Task: estimate the r2SCAN meta-GGA result for rhombohedral CoAl(BO₃)₂ [No. 148].
Answer: electronic dielectric permittivity ε_el (r2SCAN meta-GGA) 4.40

Q: What does r2SCAN meta-GGA give for perovskite-type RbNbO3 [Amm2]?
A: The electronic dielectric permittivity ε_el (r2SCAN meta-GGA) is 4.65.

Q: What does r2SCAN meta-GGA give for triclinic strontium metagermanate [No. 2]?
A: The electronic dielectric permittivity ε_el (r2SCAN meta-GGA) is 3.01.

Q: What does r2SCAN meta-GGA give for trigonal KY₂AgO₄ [No. 164]?
A: The electronic dielectric permittivity ε_el (r2SCAN meta-GGA) is 3.94.

Q: What does r2SCAN meta-GGA give for monoclinic Al₂Ti₂GeO₉ [No. 15]?
A: The electronic dielectric permittivity ε_el (r2SCAN meta-GGA) is 4.73.

Q: What does r2SCAN meta-GGA give for orthorhombic aluminum fluoride oxide [No. 63]?
A: The electronic dielectric permittivity ε_el (r2SCAN meta-GGA) is 2.43.

Q: What does r2SCAN meta-GGA give for monoclinic sodium metaantimonite [No. 9]?
A: The electronic dielectric permittivity ε_el (r2SCAN meta-GGA) is 4.33.

Task: estimate the r2SCAN meta-GGA result for alpha-strontium carbodiimide.
Answer: electronic dielectric permittivity ε_el (r2SCAN meta-GGA) 3.06